La2Bi2Ti3O12 [Fmm2] / r²SCAN / percent change of axes for 1 percent of volume (a): 0.22 / percent change of axes for 1 percent of volume (b): 0.50 / percent change of axes for 1 percent of volume (c): 0.27
SrNi2Fe(PO4)3 [Imma] / r2SCAN+U / percent change of axes for 1 percent of volume (a): 0.29 / percent change of axes for 1 percent of volume (b): 0.34 / percent change of axes for 1 percent of volume (c): 0.38
YRhSi [Pnma] / r²SCAN / percent change of axes for 1 percent of volume (a): 0.29 / percent change of axes for 1 percent of volume (b): 0.23 / percent change of axes for 1 percent of volume (c): 0.48
Ti2ZnN MAX phase / r²SCAN / percent change of axes for 1 percent of volume (a): 0.31 / percent change of axes for 1 percent of volume (c): 0.38
ZrNi2Si2 [I4/mmm] / r²SCAN / percent change of axes for 1 percent of volume (a): 0.38 / percent change of axes for 1 percent of volume (c): 0.24
Ru2B3 [P6_3/mmc] / r²SCAN / percent change of axes for 1 percent of volume (a): 0.39 / percent change of axes for 1 percent of volume (c): 0.22
Na2ZnGe2Se6 [I4/mcm] / r2SCAN+rVV10 / percent change of axes for 1 percent of volume (a): 0.41 / percent change of axes for 1 percent of volume (c): 0.18
bilayer nickelate La-326 / r2SCAN+U / percent change of axes for 1 percent of volume (a): 0.28 / percent change of axes for 1 percent of volume (c): 0.45